{"formula": "CoCu", "sg": "P-6m2", "xc": "PBEsol", "remark": "without LO-TO splitting", "highest-frequency Γ mode without LO–TO splitting [cm-1]": 279}
{"formula": "Y2ScInN4", "sg": "R3m", "case": "neutral indium-on-yttrium antisite (site 1 of 2), 32-atom cell", "xc": "PBEsol", "average outward breathing displacement of the defect's nearest neighbours [Å]": 0.020, "largest displacement of a host atom [Å]": 0.030}